First-principles data

Within HSE, C on Ge's site next to a vacancy of Ge in diamond-cubic Ge (Fd-3m) (at the measured lattice, charge -1, spin 1/2, about Cs symmetry, nucleus: Ge with 4 Ge at 2.45 to 2.46 Å, 5.81 Å from the atom with the most spin) (remark: sensitive to the k-mesh; the isotropic part lacks core polarization) is found to have a principal HFCC A(⁷³Ge), smallest in magnitude of -2.13 MHz, an intermediate-magnitude principal value of the ⁷³Ge hyperfine tensor of -2.37 MHz and a ⁷³Ge principal hyperfine coupling constant (largest in magnitude) of -4.63 MHz. Interstitial Mn in zinc-blende SiGe (F-43m) (an ordered alloy, charge 0, spin 3/2, about C3v symmetry, nucleus: Ge with 4 Si at 2.38 to 2.40 Å, 4.9 Å from the atom with the most spin) was studied in HSE (remark: the ground state is unsure; the isotropic part lacks core polarization), where its principal HFCC A(⁷³Ge), smallest in magnitude equals -3.23 MHz, its intermediate-magnitude principal value of the ⁷³Ge hyperfine tensor equals -3.23 MHz and its ⁷³Ge principal hyperfine coupling constant (largest in magnitude) equals -4.48 MHz. Within HSE, the point defect Zn$_\text{Ge}$ in rutile GeO$_2$ (charge -1, spin 1/2, about D2h symmetry, nucleus: Ge with 6 O at 1.84 to 1.93 Å, 2.87 Å from the atom with the most spin, mean of 2 alike) (remark: the isotropic part lacks core polarization) is found to have a principal HFCC A(⁷³Ge), smallest in magnitude of 12.4 MHz, an intermediate-magnitude principal value of the ⁷³Ge hyperfine tensor of 12.7 MHz and a ⁷³Ge principal hyperfine coupling constant (largest in magnitude) of 12.8 MHz.